4H-SiC (P63mc) with V on 1.56% of the Si sites (7.6×10²⁰ cm⁻³), periodic array of neutral dopants, site beside 4 C (quasi-cubic), at the undoped r2SCAN lattice, site symmetry m, no spin-orbit coupling by r2SCAN meta-GGA (remark: not checked against measurements; another form is close in energy, and other methods may prefer it) → magnetic moment per dopant atom 1 Bohr magnetons, local spin moment m_V 0.97 Bohr magnetons, mag. moment on the atoms bonded to V -0.08 Bohr magnetons
3C-SiC (space group F-43m) doped with 1.5×10²¹ cm⁻³ Be occupying 3.12% of the Si sites, periodic array of neutral dopants, at the undoped r2SCAN lattice, site symmetry 3m, no spin-orbit coupling by r2SCAN meta-GGA (remark: not checked against measurements; another form is close in energy, and other methods may prefer it; its carriers are neither clearly free nor bound) → magnetic moment per dopant atom 0.90 Bohr magnetons, local spin moment m_Be 0.03 Bohr magnetons, mag. moment on the atoms bonded to Be 0.37 Bohr magnetons
crystalline silicon (Fd-3m) doped to 1.5×10²¹ cm⁻³ with substitutional zinc (3.12 atomic percent), periodic array of neutral dopants, at the undoped r2SCAN lattice, no spin-orbit coupling by HSE06 on r2SCAN geometries (remark: not checked against measurements; unreliable, as the coarse k-mesh may polarize the carriers falsely) → magnetic moment per dopant atom 2 Bohr magnetons, local spin moment m_Zn 0.18 Bohr magnetons, mag. moment on the atoms bonded to Zn 0.40 Bohr magnetons
heavily doped InGaZnO4 (R3m) in which 1.4×10²¹ manganese atoms per cm³ replace 11.1% of the zinc atoms, crystal with Ga and Zn in separate layers, periodic array of neutral dopants, at the undoped r2SCAN lattice, no spin-orbit coupling by HSE06 on r2SCAN geometries (remark: not checked against measurements) → magnetic moment per dopant atom 5 Bohr magnetons, local spin moment m_Mn 4.53 Bohr magnetons, mag. moment on the atoms bonded to Mn 0.14 Bohr magnetons
4H-SiC (P63mc) with In on 1.56% of the Si sites (7.6×10²⁰ cm⁻³), periodic array of neutral dopants, site beside 4 C (hexagonal), at the undoped r2SCAN lattice, site symmetry 3m, no spin-orbit coupling by TASK on r2SCAN geometries (remark: not checked against measurements; another form is close in energy, and other methods may prefer it; its carriers are neither clearly free nor bound) → magnetic moment per dopant atom 0.17 Bohr magnetons, local spin moment m_In 0.01 Bohr magnetons, mag. moment on the atoms bonded to In 0.05 Bohr magnetons
V-doped Ge (Fd-3m, 3.4×10²⁰ cm⁻³, 0.781 at.% substitutional V), periodic array of neutral dopants, at the undoped r2SCAN lattice, no spin-orbit coupling, conduction band edge taken at L by TASK on r2SCAN geometries (remark: not checked against measurements) → magnetic moment per dopant atom 2.35 Bohr magnetons, local spin moment m_V 2.35 Bohr magnetons, mag. moment on the atoms bonded to V -0.26 Bohr magnetons
GaN (P63mc) with Hg on 6.25% of the Ga sites (2.7×10²¹ cm⁻³), periodic array of neutral dopants, at the undoped r2SCAN lattice, no spin-orbit coupling by TASK on r2SCAN geometries (remark: not checked against measurements) → magnetic moment per dopant atom 1 Bohr magnetons, local spin moment m_Hg 0.10 Bohr magnetons, mag. moment on the atoms bonded to Hg 0.72 Bohr magnetons
ZnO (P63mc) with Mn on 6.25% of the Zn sites (2.6×10²¹ cm⁻³), periodic array of neutral dopants, at the undoped r2SCAN lattice, no spin-orbit coupling by HSE06 on r2SCAN geometries (remark: not checked against measurements) → magnetic moment per dopant atom 5 Bohr magnetons, local spin moment m_Mn 4.50 Bohr magnetons, mag. moment on the atoms bonded to Mn 0.17 Bohr magnetons
F-43m phase of GaAs with Pb-for-Ga substitution at 6.25% of the Ga positions (doping level 1.4×10²¹ cm⁻³), periodic array of neutral dopants, at the undoped r2SCAN lattice, no spin-orbit coupling by LAK on r2SCAN geometries (remark: not checked against measurements; its carriers are neither clearly free nor bound) → magnetic moment per dopant atom 0.91 Bohr magnetons, local spin moment m_Pb 0.13 Bohr magnetons, mag. moment on the atoms bonded to Pb 0.38 Bohr magnetons
Zn2SnO4 (P4122) with W on 3.12% of the Zn sites (7.7×10²⁰ cm⁻³), periodic array of neutral dopants, site beside 6 O, at the undoped r2SCAN lattice, site symmetry 2, no spin-orbit coupling by r2SCAN meta-GGA (remark: not checked against measurements) → magnetic moment per dopant atom 3 Bohr magnetons, local spin moment m_W 2.27 Bohr magnetons, mag. moment on the atoms bonded to W 0.12 Bohr magnetons
heavily doped InGaZnO4 (R3m) in which 1.4×10²¹ cerium atoms per cm³ replace 11.1% of the indium atoms, crystal with Ga and Zn in separate layers, periodic array of neutral dopants, at the undoped r2SCAN lattice, site symmetry m by r2SCAN meta-GGA (remark: not checked against measurements) → magnetic moment per dopant atom 0.75 Bohr magnetons
ZnO:V (P6₃mc) with [V] = 5.9×10²⁰ cm⁻³ (1.39% of Zn sites), periodic array of neutral dopants, at the undoped r2SCAN lattice, no spin-orbit coupling by r2SCAN meta-GGA (remark: not checked against measurements) → magnetic moment per dopant atom 2.03 Bohr magnetons, local spin moment m_V 1.83 Bohr magnetons, mag. moment on the atoms bonded to V 0.02 Bohr magnetons
2H-MoTe2 (P63/mmc) with Nb on 12.5% of the Mo sites (1.6×10²¹ cm⁻³), bulk layered crystal, periodic array of neutral dopants, at the undoped r2SCAN+rVV10 lattice, no spin-orbit coupling by LAK on r2SCAN+rVV10 geometries (remark: not checked against measurements) → magnetic moment per dopant atom 0.56 Bohr magnetons, local spin moment m_Nb 0.04 Bohr magnetons
β-Ga2O3 (C2/m) with Mn on 4.17% of the Ga sites (1.6×10²¹ cm⁻³), periodic array of neutral dopants, site beside 6 O, at the undoped r2SCAN lattice, site symmetry m, no spin-orbit coupling by LAK on r2SCAN geometries (remark: not checked against measurements; another form is close in energy, and other methods may prefer it) → magnetic moment per dopant atom 4 Bohr magnetons, local spin moment m_Mn 3.70 Bohr magnetons, mag. moment on the atoms bonded to Mn 0.12 Bohr magnetons
3C-SiC (F-43m) with V on 6.25% of the Si sites (3.0×10²¹ cm⁻³), periodic array of neutral dopants, at the undoped r2SCAN lattice, site symmetry -42m, no spin-orbit coupling by LAK on r2SCAN geometries (remark: not checked against measurements; another form is close in energy, and other methods may prefer it) → magnetic moment per dopant atom 1 Bohr magnetons, local spin moment m_V 0.99 Bohr magnetons, mag. moment on the atoms bonded to V -0.09 Bohr magnetons
carbon-doped cubic BN (space group F-43m), 1.56% B-site substitution, 1.3×10²¹ cm⁻³, periodic array of neutral dopants, at the undoped r2SCAN lattice, site symmetry 3m, no spin-orbit coupling by r2SCAN meta-GGA (remark: not checked against measurements) → magnetic moment per dopant atom 1 Bohr magnetons, local spin moment m_C 0.44 Bohr magnetons, mag. moment on the atoms bonded to C 0.13 Bohr magnetons
β-Ga2O3 (C2/m) with 8.33% V occupancy of the Ga sublattice (N_V = 3.2×10²¹ cm⁻³), periodic array of neutral dopants, site beside 6 O, at the undoped r2SCAN lattice, no spin-orbit coupling by TASK on r2SCAN geometries (remark: not checked against measurements) → magnetic moment per dopant atom 2 Bohr magnetons, local spin moment m_V 1.98 Bohr magnetons, mag. moment on the atoms bonded to V -0.16 Bohr magnetons
Si3Ge:N (P-4m2, [N] = 1.9×10²⁰ cm⁻³, 1.56% of Ge sites), ordered alloy, periodic array of neutral dopants, at the undoped r2SCAN lattice, site symmetry m, no spin-orbit coupling by r2SCAN meta-GGA (remark: not checked against measurements; another form is close in energy, and other methods may prefer it) → magnetic moment per dopant atom 1 Bohr magnetons, local spin moment m_N 0.05 Bohr magnetons, mag. moment on the atoms bonded to N 0.23 Bohr magnetons
GaAlAs2:C (P-4m2, [C] = 6.8×10²⁰ cm⁻³, 6.25% of Ga sites), ordered alloy, periodic array of neutral dopants, at the undoped r2SCAN lattice, no spin-orbit coupling by TASK on r2SCAN geometries (remark: not checked against measurements) → magnetic moment per dopant atom 0.75 Bohr magnetons, local spin moment m_C 0.12 Bohr magnetons, mag. moment on the atoms bonded to C 0.15 Bohr magnetons
3C-SiC (space group F-43m) doped with 1.5×10²¹ cm⁻³ Tl occupying 3.12% of the Si sites, periodic array of neutral dopants, at the undoped r2SCAN lattice, no spin-orbit coupling by LAK on r2SCAN geometries (remark: not checked against measurements; its carriers are neither clearly free nor bound) → magnetic moment per dopant atom 0.99 Bohr magnetons, local spin moment m_Tl 0.08 Bohr magnetons, mag. moment on the atoms bonded to Tl 0.29 Bohr magnetons
nitrogen-doped SiGe (F-43m) with a dopant concentration of 2.2×10²⁰ atoms/cm³ (0.926% of the germanium replaced), ordered alloy, periodic array of neutral dopants, at the undoped r2SCAN lattice, site symmetry 3m, no spin-orbit coupling by r2SCAN meta-GGA (remark: not checked against measurements) → magnetic moment per dopant atom 1 Bohr magnetons, local spin moment m_N 0.05 Bohr magnetons, mag. moment on the atoms bonded to N 0.24 Bohr magnetons